DFT results

An O atom (bonded to 2 In and 1 Ga; 3.36 Å from the defect) at interstitial H (charge -1; as H on metal; nearest metals In at 1.8 Å, Ga at 1.9 Å, Ga at 2.5 Å, Ga at 2.8 Å and In at 3.8 Å) in amorphous phase of InGaZnO₄ (3 K/ps quench) was studied in LAK on r2SCAN geometries (remark: such values missed their lab check; a learned potential made the glass; usually not the lowest form at this charge; includes a lasting rearrangement of the glass), where its C_Q(¹⁷O) equals 5.00 MHz.